Calculated properties

## a single Ni adatom on Ru(0001) under 1.5% of biaxial compression
DFT-PBEsol results
remark: the same calculation in r2SCAN+rVV10 missed its lab check on metal adatoms
adsorption energy from the free atom (negative if bound): -4.684 eV

## one adsorbed W atom on a (111)-oriented Rh substrate compressed by 3% along both in-plane directions
DFT-PBEsol results
remark: the same calculation in r2SCAN+rVV10 missed its lab check on metal adatoms
adsorption energy from the free atom (negative if bound): -6.901 eV

## a single Pd adatom on bare InP(110)
rev-vdW-DF2 results
remark: the same calculation in r2SCAN+rVV10 missed its lab check on metal adatoms; the adatom is metastable, as it's lower once it enters or rearranges the surface; it lies within the top layers, so is no ordinary adatom
adsorption energy from the free atom (negative if bound): -3.465 eV

## isolated Zn adatom on Al(100)
DFT-PBEsol results
remark: the same calculation in r2SCAN+rVV10 missed its lab check on metal adatoms
adsorption energy from the free atom (negative if bound): -1.432 eV

## single Ag adatom on a MoSe2 monolayer
HSE06+D3(BJ)//r2SCAN+rVV10 results
remark: the same calculation in r2SCAN+rVV10 missed its lab check on metal adatoms
adsorption energy from the free atom (negative if bound): -0.871 eV

## isolated Cr adatom on Cu(111)
RPBE results
remark: the same calculation in r2SCAN+rVV10 missed its lab check on metal adatoms
adsorption energy from the free atom (negative if bound): -1.916 eV